Calculated properties

According to r2SCAN+rVV10, a neutral vacant Ge site (Va_Ge) (site 2 of 2) in rhombohedral BiGaGe2Te5 [R3m] (supercell of 36 atoms) has an electronic density of states near the Fermi level (within about 0.4 eV) of 0.324 states/eV per atom.

According to PBEsol, a neutral Mo-on-Ge antisite (Mo_Ge) (next to 4 Ge, 3 Mo and 1 Ta) in monoclinic Ge7Mo3SiTa [Pm] (supercell of 24 atoms) has an electronic density of states near the Fermi level (within about 0.4 eV) of 0.292 states/eV per atom.

At the r2SCAN level, P substituting for Sb in SbTe5 [P2/m] (1 in 4) (remark: doubtful: the cells may differ in a second way, such as a distortion that only some of them made, so their differences needn't come from the stated change) shows an electronic density of states near the Fermi level (within about 0.4 eV) of 0.336 states/eV per atom.

According to HSE06, a neutral Mo-on-Zr antisite (Mo_Zr) in hexagonal Mo2N3Zr [P6_3/mcm] (supercell of 36 atoms) has an electronic density of states near the Fermi level (within about 0.4 eV) of 0.348 states/eV per atom.

At the HISS level, B substituting for C in Hf4C2SbTe [P-6m2] (1 in 8) shows an electronic density of states near the Fermi level (within about 0.4 eV) of 0.271 states/eV per atom.

At the HISS level, an Al-on-Zn substitution (Al_Zn) (site 3 of 3) in monoclinic SrZn3 [C2/m] (1 out of 27) shows an electronic density of states near the Fermi level (within about 0.4 eV) of 0.396 states/eV per atom.

At the HSE06 level, tetragonal Fe2MnNZn [P4/mmm] shows an electronic density of states near the Fermi level (within about 0.4 eV) of 0.265 states/eV per atom, a spin polarisation in the vicinity of the Fermi level of -48.74 % and a largest local spin magnetic moment μ_spin of 3.516 μB.

According to r2SCAN, a neutral Sc vacancy in ScCoPdZn [F-43m] (32-atom cell) has an electronic density of states near the Fermi level (within about 0.4 eV) of 0.501 states/eV per atom.

At the HSEsol level, a Sb-on-Si substitution (Sb_Si) in trigonal Al5Si [P31m] (1 out of 12) shows an electronic density of states near the Fermi level (within about 0.4 eV) of 0.373 states/eV per atom.

According to HSE06, tetragonal N2TiZr [I4_1/amd] has an electronic density of states near the Fermi level (within about 0.4 eV) of 0.352 states/eV per atom.

At the MVS level, cubic Ni4PdW [F-43m] shows an electronic density of states near the Fermi level (within about 0.4 eV) of 0.801 states/eV per atom.

According to PBEsol, a neutral Sb-on-Sc antisite (Sb_Sc) in tetragonal SbScSr [I4/mmm] (supercell of 30 atoms) has an electronic density of states near the Fermi level (within about 0.4 eV) of 0.909 states/eV per atom.

At the r2SCAN level, trigonal CuInLu [P31m] shows an electronic density of states near the Fermi level (within about 0.4 eV) of 0.362 states/eV per atom.

According to r2SCAN+SOC, a neutral Pt-on-Rh antisite (Pt_Rh) (4-fold site) in orthorhombic La2P4PtRh3 [C222] (supercell of 30 atoms) has an electronic density of states near the Fermi level (within about 0.4 eV) of 0.424 states/eV per atom.

At the r2SCAN level, a Sc-on-La substitution (Sc_La) in orthorhombic AlLaPd4 [Cmmm] (1 out of 6) shows an electronic density of states near the Fermi level (within about 0.4 eV) of 0.360 states/eV per atom.

At the r2SCAN+rVV10 level, a vanadium-on-Ru substitution in cubic Ca6O8Ru [Fm-3m] (1 out of 4) shows an electronic density of states near the Fermi level (within about 0.4 eV) of 0.195 states/eV per atom, a spin polarisation in the vicinity of the Fermi level of -27.99 %, a net spin magnetic moment per cell of 6.335 μB and a largest local spin magnetic moment μ_spin of 1.245 μB.

At the HSEsol level, a neutral Mg-on-La antisite (Mg_La) in hexagonal CuLaMg4 [P-62m] (supercell of 54 atoms) shows an electronic density of states near the Fermi level (within about 0.4 eV) of 0.490 states/eV per atom.

According to HSE06, a neutral vacant Sc site (Va_Sc) (site 1 of 2) in monoclinic Sb5Sc6Se [C2/m] (supercell of 36 atoms) has an electronic density of states near the Fermi level (within about 0.4 eV) of 0.148 states/eV per atom.

According to LDA, hexagonal CaCuSb [P6_3/mmc] (remark: doubtful: the average over energy may be far from the value at the Fermi level itself, and can even change the other way) has an electronic density of states near the Fermi level (within about 0.4 eV) of 0.208 states/eV per atom.

According to PBEsol, monoclinic Sc13Si14W [C2] has an electronic density of states near the Fermi level (within about 0.4 eV) of 0.518 states/eV per atom.

According to r2SCAN, a Sb-on-Ge substitution (Sb_Ge) in tetragonal FeGe2 [I4/mcm] (1 out of 16) has an electronic density of states near the Fermi level (within about 0.4 eV) of 0.413 states/eV per atom, a spin polarisation in the vicinity of the Fermi level of -5.75 %, a net spin magnetic moment per cell of 14.13 μB and a largest local spin magnetic moment μ_spin of 2.083 μB.

At the rVV10 level, a neutral Ti vacancy (10-fold site) in Ti3Te2 [I4/mmm] (45-atom cell) shows an electronic density of states near the Fermi level (within about 0.4 eV) of 0.896 states/eV per atom.

According to LAK, a Ta-on-Zr substitution (Ta_Zr) in tetragonal LaSiZr [P4/nmm] (1 out of 8) has an electronic density of states near the Fermi level (within about 0.4 eV) of 0.989 states/eV per atom.

According to r2SCAN, YPd2Cu [Fmmm] has an electronic density of states near the Fermi level (within about 0.4 eV) of 0.285 states/eV per atom.

At the HSE06 level, tetragonal Ge5La8Rh [I-4] shows an electronic density of states near the Fermi level (within about 0.4 eV) of 0.361 states/eV per atom.

At the optB88-vdW level, a neutral vacant Pt site (Va_Pt) (site 2 of 5) in tetragonal AgMg3Pt12 [P4/mmm] (supercell of 32 atoms) shows an electronic density of states near the Fermi level (within about 0.4 eV) of 0.776 states/eV per atom.

According to HSE12s, Ge substituting for Pd in PdTe2 [P-3m1] (1 in 9) (remark: doubtful) has an electronic density of states near the Fermi level (within about 0.4 eV) of 0.357 states/eV per atom.

According to LDA, Ti2NbVO8 [Imm2] has an electronic density of states near the Fermi level (within about 0.4 eV) of 0.366 states/eV per atom, a spin polarisation in the vicinity of the Fermi level of 77.16 % and a largest local spin magnetic moment μ_spin of 1.563 μB.

According to PBEsol, a neutral vacant Ag site (Va_Ag) in trigonal AgAl3Ni [P3m1] (supercell of 45 atoms) has an electronic density of states near the Fermi level (within about 0.4 eV) of 0.226 states/eV per atom.

At the r2SCAN level, Ca3MgN [Pm-3m] shows an electronic density of states near the Fermi level (within about 0.4 eV) of 0.631 states/eV per atom.

At the TASK level, a Pt-on-Ru substitution (Pt_Ru) (site 1 of 4) in trigonal RhRu4 [P-3m1] (with 4.17% platinum) shows an electronic density of states near the Fermi level (within about 0.4 eV) of 0.895 states/eV per atom.

According to r2SCAN, Pb substituting for In (site 2 of 2) in La9In3N2 [P-3m1] (1 in 6) has an electronic density of states near the Fermi level (within about 0.4 eV) of 0.835 states/eV per atom.